Computed values

Formula	Case	Functional	Remark	Result
gas-phase reaction CH3CHO → CH3 + HCO	-	ωB97M-V//PBE0-D3(BJ)	-	298 K enthalpy of reaction 355.8 kJ mol⁻¹
gas-phase reaction SiCl2 → SiCl + Cl	-	PBE0-D3(BJ)	-	298 K enthalpy of reaction 430.3 kJ mol⁻¹; molar reaction entropy at 298 K, 1 bar 121 J/(mol K)
the gas-phase reaction Sn(OtBu)4 → Sn(OH)(OtBu)3 + Me2C=CH2	-	ωB97M-V//PBE0-D3(BJ)	not checked against measurements	molar enthalpy of reaction, Δ_rH_m, at 298 K 71.2 kJ mol⁻¹; ΔG (298 K, 1 bar) 8 kJ mol⁻¹; ΔG (500 K, 1 bar) -37 kJ mol⁻¹; ΔG (700 K, 1 bar) -82 kJ mol⁻¹
gas-phase reaction TiCl4 + C6H5OH → Ti(OC6H5)Cl3 + HCl	second reactant: a molecular model of a phenolic hydroxyl; surface modeled: an oxidised carbon mask, or a resist	PBE0-D3(BJ)//ωB97X-D3(BJ)	not checked against measurements	H(products) − H(reactants) at 298 K -8.8 kJ mol⁻¹